Computed values

Task: estimate the r²SCAN-L result for MoRhCu (space group Imm2).
Answer: formation energy -0.03 eV per atom

Q: What does r²SCAN+D3(BJ)-ATM give for HfTe2S (space group P21/m)?
A: The formation energy is -0.93 eV per atom.